Calculated properties

Calculations on Re at the Mg position (Re_Mg) (site 1 of 2) in Mg₂SiO₄ in P-3m1, #164 (site fraction 1/8) with r²SCAN yield a lattice constant a of 5.974 Å, a lattice constant c of 4.752 Å, a mean distance from the doped site to its 6 nearest neighbours of 2.221 Å and a change in volume per atom of 1.198 %.
With r²SCAN, we obtain for Ta₄NbCN₄ in P3m1, #156 a lattice constant a of 2.960 Å and a lattice constant c of 14.39 Å.
Calculations on Mg substituting for Fe in Sr2FeO3F in I4mm (1 in 4) with r²SCAN yield a lattice constant a of 3.839 Å, a lattice constant c of 13.02 Å, a mean distance from the doped site to its 5 nearest neighbours of 2.017 Å and a change in volume per atom of -0.932 %.
Calculations on Cd at the Au position (Cd_Au) (8-fold site) in Zr-Nb-Au compound Zr₄NbAu₃ in P4/mmm, #123 (site fraction 1/12) with r²SCAN yield a lattice constant a of 3.354 Å, a lattice constant c of 14.28 Å, a mean distance from the doped site to its 8 nearest neighbours of 3.033 Å and a change in volume per atom of 0.563 %.
Calculations on Zn at the Cd position (Zn_Cd) (site 1 of 2) in ordered Cd₀.₅Hg₀.₅S₀.₅Se₀.₅ in Pm, #6 (site fraction 1/8) with r²SCAN yield a lattice constant a of 6.919 Å, a lattice constant b of 4.247 Å, a lattice constant c of 7.349 Å, a mean distance from the doped site to its 4 nearest neighbours of 2.416 Å and a change in volume per atom of -1.542 %.
With r²SCAN, we obtain for a 2D sheet of ordered Zr₀.₇₅Ti₀.₂₅S₂ a lattice constant a of 7.263 Å and a height between the outermost atoms of 2.917 Å.
Calculations on Pt at the Au position (Pt_Au) (site 4 of 4) in Au-In-Sn compound Au₄In₃Sn₃ in P3m1, #156 (dopant: Pt, 8.33%) with r²SCAN yield a lattice constant a of 4.508 Å, a lattice constant c of 13.31 Å, a mean distance from the doped site to its 8 nearest neighbours of 2.790 Å and a change in volume per atom of -1.006 %.
With r²SCAN, we obtain for Cs₂IrCl₄Br₂ in I4/mmm, #139 a lattice constant a of 7.570 Å and a lattice constant c of 9.906 Å.